Simulation summary

IrGaS (space group Pmn21), (011) slab, terminated by half a plane of S over Ga and Ir, from the bulk band edges; r²SCAN; electron affinity χ: 4.73 eV
SnHgCu2Se3S (space group Cm), Vac_Sn defect; r²SCAN with HSE06 band edges (remark: further charges may be stable); (2+/+) double donor level above the valence band: 0.29 eV; (2+/+) double donor level below the conduction band: 0.12 eV
germanium difluoride (space group P212121), (001) slab, terminated by F over Ge, from the bulk band edges; HSE06; electron affinity χ: 2.43 eV
CaTe3O8 (space group C2/c), C on O's site, site 8f at 0.1 0.24 0.12; r²SCAN with HSE06 band edges; emission bandwidth at room temperature for hole capture by a center of charge -2: 0.55 eV